crystal, space group, system, theory, calculated electronic band gap [eV], experimental value
hexagonal TiSeTe, P6_3mc, -, HSE06+D3(BJ), 0.00, -
zinc-blende boron arsenide, -, +1.8% [110]/[001] shear strain, HSE, 1.78, "unstrained BAs (cubic, F-43m): band gap 1.81 eV"